## Pt(111)/PtTe2 monolayer
r2SCAN+rVV10 results
work of separation without relaxation: 1.757 J/m^2
out-of-plane spacing between the 2D layer and the electrode: 2.40 Å
WF of the contact: 5.901 eV
E_vac(with sheet) − E_vac(without sheet): -1.163 eV

## 1T-TaSe2/InSe monolayer
r2SCAN+rVV10 results
work of separation without relaxation: 0.247 J/m^2
out-of-plane spacing between the 2D layer and the electrode: 3.391 Å
WF of the contact: 4.835 eV
E_vac(with sheet) − E_vac(without sheet): -0.005 eV

## Ir(111)/h-BN monolayer
r2SCAN+rVV10 results
work of separation without relaxation: 0.464 J/m^2
out-of-plane spacing between the 2D layer and the electrode: 3.415 Å
WF of the contact: 5.634 eV
E_vac(with sheet) − E_vac(without sheet): -0.856 eV

## Mo(100)/phosphorene monolayer
r2SCAN+rVV10 results
remark: the sheet didn't stay whole
work of separation without relaxation: 6.772 J/m^2
out-of-plane spacing between the 2D layer and the electrode: 1.542 Å
WF of the contact: 3.894 eV
E_vac(with sheet) − E_vac(without sheet): 0.657 eV

## Pb(100)/MoSe2 monolayer
r2SCAN+rVV10 results
work of separation without relaxation: 0.375 J/m^2
out-of-plane spacing between the 2D layer and the electrode: 3.331 Å
WF of the contact: 3.984 eV
E_vac(with sheet) − E_vac(without sheet): 0.357 eV

## In(101)/SnO monolayer
r2SCAN+rVV10 results
work of separation without relaxation: 0.382 J/m^2
out-of-plane spacing between the 2D layer and the electrode: 3.165 Å
WF of the contact: 3.925 eV
E_vac(with sheet) − E_vac(without sheet): -0.171 eV

## TaSe2/GaTe monolayer
r2SCAN+rVV10 results
work of separation without relaxation: 0.256 J/m^2
out-of-plane spacing between the 2D layer and the electrode: 3.568 Å
WF of the contact: 5.619 eV
E_vac(with sheet) − E_vac(without sheet): -0.463 eV

## NbS2/ZrS2 monolayer
r2SCAN+rVV10 results
work of separation without relaxation: 0.259 J/m^2
out-of-plane spacing between the 2D layer and the electrode: 3.244 Å
WF of the contact: 6.292 eV
E_vac(with sheet) − E_vac(without sheet): -0.097 eV

## In(101)/HfS2 monolayer
r2SCAN+rVV10 results
work of separation without relaxation: 0.498 J/m^2
out-of-plane spacing between the 2D layer and the electrode: 2.997 Å
WF of the contact: 3.914 eV
E_vac(with sheet) − E_vac(without sheet): 1.143 eV

## Pd(111)/MoS2 monolayer
r2SCAN+rVV10 results
work of separation without relaxation: 1.394 J/m^2
out-of-plane spacing between the 2D layer and the electrode: 2.259 Å
WF of the contact: 5.334 eV
E_vac(with sheet) − E_vac(without sheet): -0.227 eV

## VS2/GaTe monolayer
r2SCAN+rVV10 results
work of separation without relaxation: 0.275 J/m^2
out-of-plane spacing between the 2D layer and the electrode: 3.442 Å
WF of the contact: 5.671 eV
E_vac(with sheet) − E_vac(without sheet): -0.578 eV

## Os(0001)/ZrS2 monolayer
r2SCAN+rVV10 results
work of separation without relaxation: 1.699 J/m^2
out-of-plane spacing between the 2D layer and the electrode: 2.222 Å
WF of the contact: 5.392 eV
E_vac(with sheet) − E_vac(without sheet): -0.078 eV